First-principles data

At the r²SCAN level, an H atom (neighbours Zn at 1.60 Å (which has 3 O), Ga at 1.97 Å (4 O), Zn at 2.24 Å (4 O); nearest O at 2.25 and 2.48 Å) at interstitial H (charge -1; as H on metal; nearest metals Zn at 1.6 Å, Ga at 2.0 Å, Zn at 2.2 Å, Zn at 2.8 Å and Ga at 2.9 Å) in amorphous InGaZnO4 (cooled at 3 K/ps) (remark: such values missed their lab check, which had only other elements; a learned potential made the glass; usually not the lowest form at this charge) shows a ²H quadrupole coupling C_Q (eQV_zz/h) of 0.072 MHz and an asymmetry parameter η of the electric field gradient tensor of 0.17.